Calculations on Tl2Ba2USe6 in C2/m with r2SCAN+rVV10 yield an electric field gradient (EFG) Vzz at uranium nuclei of 2.76 ×10²¹ V/m² and a ηQ(U) of 0.20.